Calculated properties

compound, space group, system, theory, remark, result
"AlN(0001), with NH2 on three in four of the top Al atoms and NH3 on the rest", -, "reaction N-H* + HfCp2Me2 → N-Hf(C5H5)Me2* + CpH (HfCp2Me2 = bis(cyclopentadienyl)dimethylhafnium), 1.00 nm² cell", r2SCAN+rVV10, this method missed its lab check on barriers; crowded by its periodic images; the polar slab has an unscreened field, activation barrier from the adsorbed state 2.57 eV; apparent barrier (transition state vs. separated reactants) 1.89 eV
diamond cubic Si, -, "Rh interstitial, charge 0, spin 1/2, about C2v symmetry, nucleus: Si with 4 Si at 2.36 to 2.39 Å and 1 Rh at 2.73 Å, 2.73 Å from the atom with the most spin, mean of 4 alike", PBEsol on HSE06 geometries, "not a gapped ground state in this method; sensitive to the k-mesh; rough, as it's sensitive to the k-mesh; the isotropic part lacks core polarization", isotropic ²⁹Si hyperfine parameter A_iso -4.27 MHz; ²⁹Si anisotropic hyperfine parameter b (with A∥ = a + 2b) -2.39 MHz
a-HfO₂ with an OH site density of 6.7 sites/nm², -, "reaction [C4H9S]* + Hf(NEtMe)4 → NEtMe* + [C4H9S]Hf(NEtMe)3 (Hf(NEtMe)4 = tetrakis(ethylmethylamido)hafnium) at a full inhibitor layer of butanethiol (bound by BuSH + OH* → C4H9S* + H2O; 3.3 per nm²), at a gas pressure of 10 Pa, in a 1.19 nm² simulation cell", transition-state theory on ωB97M-V//r2SCAN+rVV10, "not checked against measurements; from a constrained structure, not a true saddle; one patch of a glass that a learned potential made; with estimated vibrations", "log10 of the net turnover frequency in s⁻¹ at 150 °C, neglecting competing reactions -6.3; log10 of the net turnover frequency in s⁻¹ at 250 °C, neglecting competing reactions -6.5; log10 of the net turnover frequency in s⁻¹ at 350 °C, neglecting competing reactions -6.6"
non-crystalline In–Ga–Zn oxide with [In]:[Ga]:[Zn] = 3:1:1, -, "In atom (bonded to 6 O; to 5 O without the defect; 3.67 Å from the defect) at interstitial H (charge -1; as H on metal; nearest metals In at 1.8 Å, Ga at 1.9 Å, In at 2.8 Å, In at 3.0 Å and In at 3.2 Å)", HSE06 on r2SCAN geometries, "such values missed their lab check, which had only other elements; a learned potential made the glass; usually not the lowest form at this charge", indium-115 quadrupolar coupling C_Q -228 MHz
an O vacancy near the interface of Al2O3 on Si(001), -, "4.3 Å into the amorphous Al2O3 from interface 1, the upper (001) face of Si against Al2O3, at a site bonded to 3 Al, Fermi level at the VBM of Si, against O2 molecules", r2SCAN, one site in one model; includes a wider rearrangement of the stack; an unsure charge correction; not checked against measurements, "ΔEf, charge state +1 5.92 eV"
α-cristobalite SiO₂(101) slab with a surface F density of 4.9 atoms/nm², -, "C atom (bonded to 3 H and Si; one of 3 alike) of intact adsorbed SiMe3(NMe2), θ = 0.61 nm⁻²", PBEsol ΔSCF on r2SCAN+rVV10 geometries, "its lab check passed, but had no case like this", "C 1s core-level binding energy (CLBE, from the surface's pre-adsorption vacuum level, aligned to one measured peak) 290.42 eV"
bare α-Al2O3(0001), -, "Zr atom (in C6H18N3Zr; bonded to 3 N, and to 3 O of the surface) of reacted ZrCp(NMe2)3 (split into C6H18N3Zr (on Al and O) and C5H5 (on Al)), coverage 0.73 per nm²", r2SCAN ΔSCF on r2SCAN+rVV10 geometries, not checked against measurements; other products may be lower; less sure for a transition metal in a compound, initial-state part of the Zr 3d5/2 shift (relative to Zr bonded to 3 N and 5 C in gaseous ZrCp(NMe2)3) 1.93 eV
the gas-phase dissociative electron attachment e⁻ + Si(NH2)(OMe)3 → Si(NH2)(OMe)2⁻ + OCH3, -, -, PBE0-D3(BJ)//ωB97X-D3(BJ), not checked against measurements, thermodynamic threshold energy at 0 K 3.89 eV
tetragonal perovskite BaTiO₃, -, W interstitial, r2SCAN with HSE06 band edges, "the perfect host is probably unstable at 0 K; a lower state may be missing; spin-orbit coupling matters here, and is left out; less sure for a partly filled d or f shell; the host's gap is unsure; the guest may have taken a host atom's site", charge-state transition level (+4/+3) referenced to the VBM 2.69 eV; charge-state transition level (+4/+3) under the CBM 0.62 eV
reactant complex of the gas-phase ligand exchange Pt(MeCp)(CH3)3 + AlH(CH3)2 → PtH(MeCp)(CH3)2 + Al(CH3)3, -, in the singlet electronic state, PW6B95-D3(BJ)//ωB97X-D3(BJ), not checked against measurements, relative enthalpy at 298 K (vs. separated reactants) -67.3 kJ/mol
bare Mo(110), -, "reaction [C8H17S]* + MoCl5 → Cl* + [C8H17S]MoCl4* at a full inhibitor layer of 1-octanethiol (bound by OctSH → C8H17S* + ½ H2; 5.9 per nm²), less one molecule per cell,, 1.54 nm² cell, gas at 10 Pa", transition-state theory on optB88-vdW//r2SCAN+rVV10, "not checked against measurements; each molecule is taken to wait as the bound ion; from a constrained structure, not a true saddle; the adsorbed precursor is ionized, so this holds only at about one per cell; the rate leaves out the wait in a deeper state, so may be far too fast; the reference layer relaxed to a lower form; the top may be a constrained point on the way into the layer; with estimated vibrations", Arrhenius activation energy of the reaction from the adsorbed state at 400 °C 1.18 eV; decadic logarithm of the rate coefficient in s⁻¹ for reaction out of the adsorbed state at 400 °C 3.4
interstitial O in amorphous InGaZnO4 of low density (4.75 g/cm³), -, "at a site where it rests at charge 0 as a peroxide ion, with O bonded to Ga at 1.94 Å, Zn at 2.21 Å, and O bonded to Ga at 2.05 Å, In at 2.21 Å", HSE06, "a learned potential made the glass; not checked against measurements, and a related check on crystals missed; the RPA puts such levels lower in energy; one site in one model; includes a lasting rearrangement of the glass", charge-state transition level (0/-2) under the CBM 1.32 eV
additional ruthenium atom in the amorphous In₂O₃ matrix, -, "charge state 0, averaged over the lowest-energy site in each cell", r2SCAN, not checked against measurements; a learned potential made the glass; charge or spin leaves the guest in some cells, insertion energy relative to bulk Ru 0.82 eV; incorporation energy relative to an isolated Ru atom -5.46 eV
zinc-blende AlP, -, "Na dopant on an Al site, charge state -2, free-carrier scattering neglected, defect concentration 1 × 10²⁰ cm⁻³", HSE06 (partly with r2SCAN force constants) + T-matrix and Boltzmann transport, the same calculation in r2SCAN missed its lab check on dopants that give free carriers, average defect scattering rate of 1 THz phonons from mass contrast alone 0.00074 ns⁻¹; average defect scattering rate of 1.5 THz phonons from mass contrast alone 0.0041 ns⁻¹; average defect scattering rate of 2 THz phonons from mass contrast alone 0.015 ns⁻¹; average defect scattering rate of 3 THz phonons from mass contrast alone 0.13 ns⁻¹; average defect scattering rate of 4 THz phonons from mass contrast alone 0.73 ns⁻¹; average defect scattering rate of 6 THz phonons from mass contrast alone 1.7 ns⁻¹
ring ligand loss from adsorbed Ru(cyclo[CCHCHCHCHCH]) to give Ru* and cyclo[CCHCHCHCHCH]* on the Al termination of RuAl(100), -, -, harmonic transition-state theory on RPBE//rev-vdW-DF2, "only an estimate, as no saddle converged", "lg(k_fwd/s⁻¹) at 200 °C 6.9; lg(k_fwd/s⁻¹) at 300 °C 8.1; lg(k_fwd/s⁻¹) at 400 °C 8.9; lg(k_rev/s⁻¹) at 300 °C, site-normalised, unit coverages 9.5"
surface-bound Zn(C₂H₅)(hfacac) on Ru(0001), -, hfac: hexafluoroacetylacetonate, detailed balance with unit sticking on optB88-vdW//rev-vdW-DF2, the same calculation in rev-vdW-DF2 missed its lab check on binding energies, log10(kd/s⁻¹) for desorption at 200 °C -12.0; log10(kd/s⁻¹) for desorption at 300 °C -6.5; log10(kd/s⁻¹) for desorption at 400 °C -2.6
wurtzite AlN with In on 16.7% of the cation sites, -, "stress-free, one quasi-random Al40In8N48 cell, lowest unconstrained path found for polarization reversal in 48 formula units", LDA, not checked against measurements, polarization switching barrier 95.0 meV per formula unit
zinc-blende GeSi, -, "Be dopant on a Ge site, ordered structure, -2 charge state", PBEsol, "from a small supercell, whose images affect the defect strongly", Be-Si bond length (4 nearest Si atoms) 2.20 Å; k_stretch(Be–Si) for the 4 nearest Si atoms 5.9 eV/Å²
gaseous Fe(acac), -, name: (acetylacetonato)iron, PBE0-D3(BJ)//ωB97X-D3(BJ), not checked against measurements, vertical detachment energy (VDE) of the anion 0.65 eV
TS of the oxidative addition Ru(CH₂CHCHCH₂)(CO)₂(g) + SiH₄(g) → RuH(CH₂CHCHCH₂)(SiH₃)(CO)₂(g), -, step 2 of 2 on the singlet surface, ωB97X-D3(BJ), -, magnitude of the imaginary vibrational frequency 102 cm^-1; Hirshfeld group charge Q of the atoms originating from the first reactant 0.04 e
zinc-blende CdS, F-43m, "Si on Cd's site, with the pure elements as reservoirs", r2SCAN with HSE06 band edges, not checked against measurements, E_form (EF at midgap) 0.39 eV; most stable charge state with the Fermi level at midgap 2 e
"flat-layered hexagonal phase of GaN, with out-of-plane buckling not allowed", -, "wz (0001) in-plane lattice, ε∥ = -1%", r2SCAN+rVV10, not checked against measurements, relative energy with respect to the wurtzite film 642.7 meV per formula unit
bixbyite In2O3, Ia-3, "Si on In's site next to interstitial O, charge 0, spin 1/2, on the In site with 6 O at a mean 2.19 Å, about C1 symmetry, nucleus: O with 3 In at 2.07 to 2.25 Å and 1 O at 2.09 Å, part of the defect and with the most spin", PBEsol on HSE06 geometries, this charge is never the stable one, "isotropic hyperfine interaction with the oxygen-17 nucleus -37.1 MHz; axial component of the ¹⁷O hyperfine tensor, (A∥ − A_iso)/2 -91.7 MHz; eQV_zz/h at the ¹⁷O nucleus -5.75 MHz; spin-up minus spin-down electron count in the atom's Voronoi cell 0.583 electrons"
the gas-phase reaction SiMeCl3 + NH3 → SiMeCl2(NH2) + HCl, -, -, transition-state theory on PBE0-D3(BJ), not checked against measurements; the barrier from the reactants' complex may be much higher, log10 of the rate per molecule in s⁻¹ at a co-reactant partial pressure of 100 Pa and 200 °C -3.0; log10 of the rate per molecule in s⁻¹ at a co-reactant partial pressure of 100 Pa and 300 °C -2.0; log10 of the rate per molecule in s⁻¹ at a co-reactant partial pressure of 100 Pa and 400 °C -1.3
"single Zr atom on S-deficient freestanding monolayer 1H-MoS₂, two neighbouring S atoms removed from the top surface", -, TS for passing through the sheet, r2SCAN+rVV10, -, "vertical displacement from the sheet midplane, upward positive 0.41 Å; Bader effective charge of Zr, positive for electron loss 1.35 e; Hirshfeld spin moment of Zr 0.00 μ_B; spin moment of the whole cell (N↑ − N↓) 0 μ_B; shortest Zr-S distance 2.48 Å; shortest Zr-Mo distance 2.51 Å"
4H-SiC, P6₃mc, "complex formed by an O interstitial and a B dopant on a Si site, 4H polytype, charge 0, spin 1/2, on the hexagonal site of Si, about C1 symmetry, nucleus: C with 4 Si at 1.87 to 1.89 Å, 2.83 Å from the atom with the most spin, mean of 2 alike", DD-PBE0 on HSE06 geometries, -, isotropic HFCC for ¹³C 25.0 MHz; ¹³C anisotropic hyperfine parameter b (A∥ = a + 2b) 4.63 MHz; spin-up minus spin-down electron count in the atom's Voronoi cell 0.044 electrons
Al-Zr compound Al₃Zr, I4/mmm, "randomly distributed substitutional Zr on Al sites, D0_23 structure, 2.9 defects per 100 lattice sites, i.e. 4% of the Al sublattice, static lattice, orientationally averaged", LDA + Kubo-Greenwood on PBEsol geometries, not checked against measurements, residual (zero-temperature) resistivity 98.9 μΩ·cm; ρ_res/c (c = defect concentration) 34 μΩ cm per % of sites
a Si dangling bond (backed by three C) with added F near the interface of SiO2 on 4H-SiC(1-100), -, 0.3 Å into the 4H-SiC from interface 1, r2SCAN, "one site in one model; the site was built around H, so may be tight; a lower structure may be missing; not checked against measurements", binding energy (positive if bound) relative to interstitial F 5.1 Å into the 4H-SiC (Fermi level at the VBM of 4H-SiC) 5.60 eV; binding energy (positive if bound) relative to interstitial F 5.1 Å into the 4H-SiC (Fermi level at mid-gap of 4H-SiC) 6.52 eV; binding energy (positive if bound) relative to interstitial F 5.1 Å into the 4H-SiC (Fermi level at the CBM of 4H-SiC) 5.16 eV
"TiO₂/SiO₂ superlattice (rutile phase, (100) stacking)", -, "2 and 2 cation planes in turn, stress-free, space group Pmn21, the ideal rutile cell's axes", PBEsol, the same calculation in PBEsol on the r2SCAN+rVV10 structure missed its lab check, ε∞ along a 5.04; electronic dielectric constant ε∞ along b 5.11; high-frequency dielectric constant along c 6.56
the gas-phase reaction Zn(OMe)2 + HF → ZnF(OMe) + MeOH, -, -, PBE0-D3(BJ), not checked against measurements, "reaction enthalpy change, ΔH_rxn (298 K) -35.8 kJ/mol; ΔS of reaction at T = 298 K and p = 1 bar 15 J/(mol K)"
the reaction Mo(HF)NF4* → MoNF4* + HF* on Mo/N-terminated β-Mo2N(001), -, -, rev-vdW-DF2, this method puts whole depositions too far uphill, ΔEr (each adsorbed species calculated separately) -1.27 eV
gaseous THF, -, name: tetrahydrofuran, binary-encounter-Bethe (BEB) theory on Hartree-Fock orbitals with an ωB97M-V threshold, not checked against measurements, ⟨σ_ion v⟩ for Maxwellian electrons at kT_e = 2 eV 1.9e-16 m³/s; ⟨σ_ion v⟩ for Maxwellian electrons at kT_e = 3 eV 1.6e-15 m³/s; ⟨σ_ion v⟩ for Maxwellian electrons at kT_e = 5 eV 1.2e-14 m³/s; ⟨σ_ion v⟩ for Maxwellian electrons at kT_e = 10 eV 6.9e-14 m³/s